Within r2SCAN + spin-orbit coupling, holes in K3HoV2O8 (P-3m1) is found to have a thermoelectric power at 600 K and a carrier density of 1e+18 cm⁻³ of 821 uV/K, a thermoelectric power at 600 K and a carrier density of 1e+19 cm⁻³ of 623 uV/K, a thermoelectric power at 600 K and a carrier density of 1e+20 cm⁻³ of 425 uV/K and a thermoelectric power at 600 K and a carrier density of 1e+21 cm⁻³ of 227 uV/K.